Simulation summary

Ga₂Au₃Cu₄ (space group C2/m) was studied in DFT (r2SCAN), where its D(E_F) equals 0.26 per eV per atom.
Within DFT (r2SCAN), Ba2AgIn (space group P4/mmm) is found to have an interband ε_2 at 3 eV of 5.4 and an interband ε_2 at 5 eV of 4.2.
Within r2SCAN+U, Ra2CrPaO6 (space group Fm-3m) is found to have a mean Bader charge on radium atoms of 1.61 e, a mean Bader charge on chromium atoms of 1.88 e, a mean Bader charge on protactinium atoms of 2.83 e and a mean Bader charge on oxygen atoms of -1.32 e.
AlInBa₆ (space group I4/mmm) was studied in DFT (r2SCAN), where its G equals 8.2 GPa, its Young's modulus (Y) equals 20.3 GPa, its Poisson's ratio equals 0.23, its crystallographic density D_x equals 3.84 g/cm³, its K equals 12.5 GPa and its universal anisotropy index (5G_V/G_R + K_V/K_R − 6) equals 0.23.